| Crystal | Space group | System | Theory | Remark | Result |
|---|---|---|---|---|---|
| ScAl | Pm-3m, No. 221 | vanadium replacing Al | r²SCAN | - | QTAIM atomic charge q(V) -0.46 e; μ(V) 2.38 μ_B; relaxation volume 0.8 Å3; nearest V–Sc separation 2.92 Å; nearest V–Al separation 3.30 Å |
| α-cristobalite SiO2 (101) with silanol number αOH = 4.9 nm⁻² (single silanols) | - | V atom (in Cl3V; bonded to 3 Cl, and to 2 O of the surface) of the adsorbed product of the step O-H* + VCl4 → O-VCl3* + HCl, adsorbate coverage of 0.61 per nm² | r²SCAN on r²SCAN+rVV10 geometries | the product may have lower forms | ground-state Bader charge of V 1.95 e; V local magnetic moment (spin part, ground state) 0.98 μ_B |
| W | Pm-3n, No. 223 | vacancy-mediated vanadium diffusion, replacing tungsten, with a tungsten-site vacancy as its partner | r²SCAN | - | net Bader charge of the V atom in the transition state 0.78 e; magnetic moment of V at the transition state 0 μ_B; saddle-point relaxation volume -8.8 Å3; d_min(V-W) at the TS 2.46 Å |
| Nb2N | P-31m | added V atom, having taken the site of one N, which it pushed off | r²SCAN | - | QTAIM atomic charge q(V) -0.25 e; μ(V) 0 μ_B; relaxation volume 16.8 Å3; nearest V–N separation 2.18 Å; nearest V–Nb separation 2.39 Å |
| Ta4N3 | I4/mmm, No. 139 | vanadium replacing Ta, rocksalt superstructure with ordered vacancies, minimum over the inequivalent sites | r²SCAN | - | QTAIM atomic charge q(V) 1.28 e; μ(V) 1.56 μ_B; relaxation volume -2.4 Å3; nearest V–N separation 2.16 Å |
| CuAl2 | I4/mcm, No. 140 | vacancy-mediated vanadium diffusion, replacing aluminum, with an aluminum-site vacancy as its partner | r²SCAN | - | Bader charge on V in the most stable configuration 0.81 e; magnetic moment of V in the lowest-energy state 2.37 μ_B; defect relaxation volume in the ground state -10.2 Å3; closest V-Al contact in the lowest-energy structure 2.79 Å; closest V-Cu contact in the lowest-energy structure 3.18 Å |
| Mo3Al | Pm-3n, No. 223 | vacancy-mediated vanadium diffusion, replacing molybdenum, with a molybdenum-site vacancy as its partner | r²SCAN | - | net Bader charge of the V atom in the transition state 0.58 e; magnetic moment of V at the transition state 0 μ_B; saddle-point relaxation volume -3.1 Å3; d_min(V-Mo) at the TS 2.42 Å; d_min(V-Al) at the TS 2.67 Å |
| VSi2 | P6_222, No. 180 | crystal structure: C40 | r²SCAN | - | Bader atomic charge on V, site with 10 Si neighbours 0.84 e; Bader charge of Si on the site with 5 Si and 5 V neighbors -0.42 e |